Simulation summary

Compound; Method; Adsorption zero-point energy difference, adsorbed minus free state [eV]; net QTAIM charge on the adsorbate [e]; Work-function difference between the surface with and without the adsorbate, one adsorbate per 1.4 nm² [eV]; top harmonic vibrational frequency of the adsorbed species [cm-1]
adsorbed Al(CH3CH(CH3)O)Cl2 on the Al-terminated (110) facet of Al3Ti; rev-vdW-DF2; 0.01; -1.18; 0.04; 3023